Computed values

Task: estimate the PBEsol result for Ga2PbTe4 (C2/m).
Answer: K<sub>0</sub> 22 GPa